First-principles data

Crystal & Space group & System & Theory & Remark & Result \\
\hline
InGaZnO4 (amorphous, surface OH: 6.9 nm⁻²) & - & band of the O-H stretch of weakly hydrogen-bonded OH bonded to Ga and W (one mode per cell) at the reacting site before the step O-WF5* + H2O → O-WF4(OH)* + HF (earlier: WF6 binds at O-H and loses F as HF), cell area 1.2 nm² & DFT-PBEsol & not checked against measurements; one small patch, and a learned potential made the glass & IR band intensity per simulation cell (electric field along the surface normal) 53 km/mol \\
F transfer from adsorbed CH3F to the Si/Ti-terminated C54-TiSi2(131) surface (unit cell with a < b < c) to give CH3* and F* & - & - & RPBE//rev-vdW-DF2 & not checked against measurements & energy change of the surface reaction, each species adsorbed on its own -2.06 eV \\
pristine monoclinic ZrO2(-111) & - & F atom (bonded to 3 Zr of the surface) of reacted CF2 (split into CF (on O and Zr) and F (on Zr)), 0.75 nm⁻² coverage & HSE06 ΔSCF on r2SCAN+rVV10 geometries & not checked against measurements; other products may be lower & F 1s core-level shift (CLS) from the line of F bound to C in gas-phase CF2 -6.56 eV \\
Mg diffusing along the Σ11 (113)[1-10] STGB of fcc Al & - & - & DFT (r2SCAN) & this method missed its lab check & energy change on segregation from the lowest-energy site in bulk Al (negative if energetically favourable) -0.14 eV \\
amorphous ternary oxide containing indium and gallium in a mole ratio of 1 to 5 & - & Ga atom (with a share of the trapped electrons; neighbours O at 1.81, 1.89 and 1.91 Å; nearest metal In at 2.48 Å; 2.23 Å from the defect) at an O vacancy holding one H (charge -1; as H on metal; the missing O was bonded to 1 In and 2 Ga; nearest metals In at 1.8 Å, Ga at 2.0 Å, Ga at 2.2 Å, Ga at 3.3 Å and Ga at 3.5 Å) & DFT (r2SCAN) & a learned potential made the glass; metals trap two of the electrons, and in HSE06 such forms are almost never as stable as charge +1 & s-electron gain inside the atomic sphere vs. the same atom with no defect 0.11 \\
Mn_4 on θ-TaN(0001) terminated by 1 ML NH at the next N sites & - & best structure from the search, no reaction with the substrate & RPBE & the same calculation in r2SCAN+rVV10 missed its lab check; rests on an intact structure that is metastable against reacting with the surface; an idealized termination & binding energy per atom relative to isolated adatoms (positive = bound) -0.14 eV; Eb = (E_slab + n E_atom − E_cluster/slab)/n 1.62 eV \\
Mg_6/H:Si(100)-(2×1), each dimer atom singly H-capped & - & best structure from the search, no reaction with the substrate & HSE06+D3(BJ)//r2SCAN+rVV10 & the same calculation in r2SCAN+rVV10 missed its lab check; a larger cell may hold a lower, longer shape; rests on an intact structure that is metastable against reacting with the surface & Eb = (E_slab + n E_atom − E_cluster/slab)/n 0.71 eV \\
α-cristobalite SiO2(101) surface with 4.9 single silanol groups per nm² & - & band of the O-H stretch of weakly hydrogen-bonded OH bonded to Si (the higher in wavenumber of 2 such; 2 modes per cell) at the reacting site before the step O-SiMe3* + HfCl4 → O-HfCl3* + SiMe3Cl (earlier: SiMe3(NMe2) binds at O-H and loses NMe2 as HNMe2), cell area 1.6 nm² & rev-vdW-DF2 & such values missed their lab check in r2SCAN+rVV10 & harmonic vibrational frequency (intensity-weighted average) 3608 1/cm \\
NH2O⁻ attack on SiF3-H in water leading to Si–H cleavage & - & explicit solvation by 3 further H2O, 1 mol dm⁻³ etchant, by an associative mechanism & r2SCAN-D4/SMD//B3LYP-D4 & this method missed its lab check & Gibbs free energy of association of the separated reactants into the reactant complex at 25 °C 32.2 kJ/mol; G(first intermediate, adduct) − G(separated reactants) at 25 °C -68.1 kJ/mol; G_rel(TS2) at 25 °C (Si–O bond making, isolated reactants = 0) -48.5 kJ/mol; Gibbs free energy of the second intermediate (adduct) relative to the separated reactants at 25 °C -49.6 kJ/mol; Gibbs free energy of TS3 (H transfer) relative to the separated reactants at 25 °C -54.3 kJ/mol; Gibbs free energy of the third intermediate (adduct) relative to the separated reactants at 25 °C -65.1 kJ/mol \\
amorphous indium gallium zinc oxide with an atomic ratio of In:Ga:Zn = 2:1:3 & - & O atom (neighbours Zn at 1.94 Å (which has 5 O), Zn at 2.01 Å (4 O), In at 2.21 Å (6 O), In at 2.21 Å (5 O); 3.73 Å from the defect) at an O vacancy (charge 0; the missing O was bonded to 1 Ga and 3 Zn; nearest metals Ga at 1.6 Å, Zn at 1.7 Å, Zn at 1.9 Å, Zn at 2.4 Å and Zn at 3.4 Å) & r2SCAN with half a core hole & such values missed their lab check; a learned potential made the glass & O K-edge absorption onset shift relative to the same atom without the defect -0.39 eV; O K-edge XAS centroid shift vs. the same atom in the defect-free structure -0.07 eV \\
sapphire (Al2O3) & - & F atom occupying an O lattice site neighboring a La atom occupying an Al lattice site, in the q = +1 charge state & DFT (r2SCAN) & such values missed their lab check & O 1s initial-state CLS (binding-energy scale, perfect-crystal reference) of one atom at a distance of 2.2 Å from the defect centre 0.12 eV; O 1s binding energy shift from the defect-free crystal in the initial-state approximation, for one atom 2.3 Å from the defect centre (lower value of 2 site types at this distance) 0.03 eV; mean O 1s BE shift vs. defect-free bulk in the initial-state approximation (2 atoms 2.3 Å from the defect centre, higher-valued of 2 groups at this distance) 0.11 eV; O 1s initial-state CLS (binding-energy scale, perfect-crystal reference) of one atom at a distance of 2.6 Å from the defect centre 0.66 eV; O 1s initial-state CLS (binding-energy scale, perfect-crystal reference) of one atom at a distance of 3.2 Å from the defect centre 0.00 eV; initial-state O 1s core-level binding energy shift relative to pristine bulk for an atom 3.4 Å from the defect center (3rd highest value among 3 inequivalent site types at that distance) 0.34 eV \\
A-type La2O3 & - & Ti atom occupying a La lattice site, spin-polarized, total moment 1 μB at charge state 0 and 0 μB at charge state -1, not the lowest-energy structure but a metastable one at charge state -1 & HISS & a lower electronic state was found & generalized coordinate change ΔQ, charge states 0/-1 2.83 amu^½ Å; largest single-atom relaxation between charge states 0 and -1 0.15 Å \\
gas-phase dissociative ionization e⁻ + PdCpH → PdCp + H⁺ + 2 e⁻ & - & - & r2SCAN-D4//ωB97X-D3(BJ) & not checked against measurements; a structure keeps a stray imaginary mode & thermodynamic threshold energy at 0 K 16.24 eV \\
cubic Sc2O3 & Ia-3 & F on O's site next to Mg on Sc's site, in its lowest form at each charge & DFT (r2SCAN) & the pair may not be bound; not checked against measurements & relaxation volume in charge state -2 with the Fermi level at the valence band maximum 4.2 Å³; Ω_rel for q = -2 with EF at the conduction-band minimum 1.6 Å³; (dE_f/dε_∥)_min over orientations, (001) biaxial strain, tension positive, q = -2, EF = E_VBM -56 meV/%; maximum dE_f/dε over defect orientations for biaxial tensile strain in the (001) plane, q = -2, EF at the VBM -48 meV/%; lowest slope of formation energy vs. tensile strain among defect orientations, uniaxial stress along [110], charge -2, Fermi level at the valence band maximum -36 meV/%; maximum strain derivative of the defect formation energy over orientations, uniaxial tension along [110], charge state -2, Fermi level at the VBM -6 meV/% \\
amorphous indium gallium zinc oxide with an atomic ratio of In:Ga:Zn = 1:3:6 & - & Zn atom (bonded to 4 O; 3.61 Å from the defect) at an O vacancy (charge 0; the missing O was bonded to 1 Ga and 2 Zn; nearest metals Zn at 1.3 Å, Ga at 1.6 Å, Ga at 2.8 Å, Zn at 2.9 Å and Zn at 3.4 Å) & LAK on r2SCAN geometries & such values missed their lab check; a learned potential made the glass & QCC C_Q for Zn-67 -13.7 MHz \\
[Ce(H2NSO3)(H2O)8]²⁺(aq) & - & tricapped trigonal prismatic, doublet, ligand bound by 1 sulfuryl O; ligand, in any protonation state: sulfamate & ωB97M-V/SMD//B3LYP-D4 with no outer waters & - & IAO partial charge of Ce 1.48 e; total IAO charge on coordinated H2NSO3 -0.66 e; average IAO charge per water ligand 0.15 e; highest IAO charge on any H atom 0.428 e; spin population on Ce 1.01 \\